Q: What does derived from AMSET without the carriers' screening of phonons (r2SCAN's bands fitted to HSE06's, with spin-orbit coupling), and from the phonons' Boltzmann equation (r2SCAN+rVV10) give for monoclinic CsInSb4 (C2, no. 5) (temperature: 300)?
A: The dimensionless figure of merit at 600 K, optimised over electron concentration, with the phonon thermal conductivity scaled from 300 K is 1.97.

Task: estimate the r2SCAN+U result for rhombohedral TlCuO2 (R-3m, no. 166).
Answer: heat of formation -0.73 eV per atom

Task: estimate the r2SCAN meta-GGA result for Cu3TiTa3O11 (C2221).
Answer: bulk modulus K 216 GPa

Task: estimate the r2SCAN+U result for cubic GeV2O4 (Fd-3m, no. 227).
Answer: cell volume per atom 10.7 Å³/atom

Q: What does r2SCAN meta-GGA give for the (110) surface of ZnSb2O6 (P42/mnm)?
A: The VBM depth below vacuum is 7.60 eV.

Q: What does DD-r2SCANH with spin-orbit coupling give for tetragonal ZnBe4Te5 (I-4, no. 82)?
A: The DD-r²SCANH E_g(min. direct) − E_g(fundamental) is 0.75 eV.

Task: estimate the r2SCAN meta-GGA result for rhombohedral Zn2SiS2 (R3m, no. 160).
Answer: shear modulus G 41 GPa and modulus of elasticity in tension 105 GPa

Q: What does r2SCAN+rVV10 give for Tl2GaAlTe4 (I-42m)?
A: The net magnetization is 0.00 μ_B/atom.

Task: estimate the r2SCAN meta-GGA result for orthorhombic VRe2B (Cmcm, no. 63).
Answer: bulk modulus K 335 GPa

Q: What does HSE06 hybrid DFT give for rhombohedral Sc6SeO12 (R-3, no. 148)?
A: The calculated band-gap energy is 4.82 eV.

Q: What does r2SCAN meta-GGA give for the (001) surface plane of anticotunnite dilithium oxide?
A: The specific surface energy is 0.71 J/m^2.

Task: estimate the r2SCAN+rVV10, at 0 K, by one route result for monoclinic NbSI3 (C2, no. 5).
Answer: spontaneous polarization P_s 33.0 μC/cm²